* Ba₂SrTi₃O₉ (Cmmm, no. 65), at 4 gigapascals: r²SCAN (remark: doubtful) harmonic mean of the directional hole effective masses 1.164 m_0
* LiBi2NbO6 (Pm), +3% biaxial strain in the (010) plane, other dimensions held: PBEsol (remark: doubtful) harmonic mean of the directional hole effective masses 2.917 m_0
* InGaAlP₃ (Imm2, no. 44): r²SCAN harmonic mean of the directional hole effective masses 0.266 m_0
* CdSnSi₂O₇ (C2, no. 5), ε_biax = -1.5% in the (001) plane: PBE harmonic mean of the directional hole effective masses 1.892 m_0, total energy per atom referenced to zero strain 3.671 meV atom⁻¹, mean biaxial stress (tension positive) -3.023 GPa
* AlNbO₄ (Imm2, no. 44), ε_biax = +2% in the (001) plane: LDA (remark: doubtful) harmonic mean of the directional hole effective masses 3.284 m_0
* NaLiI₆O₁₆ (P4̄, no. 81), ε_biax = +1.6% in the (100) plane: r2SCAN+D3(BJ)-ATM (remark: doubtful: the cells may differ in a second way, such as a distortion that only some of them made, so their differences needn't come from the stated change) harmonic mean of the directional hole effective masses 2.788 m_0
* Mg₂ZnO₃ (P6̄m2, no. 187), ε_biax = -1% in the (0001) plane: PBE harmonic mean of the directional hole effective masses 1.722 m_0, total energy per atom referenced to zero strain 1.846 meV atom⁻¹, mean biaxial stress (tension positive) -2.399 GPa
* In₂Al₅BN₈ (P3m1, no. 156): optB88-vdW harmonic mean of the directional hole effective masses 0.740 m_0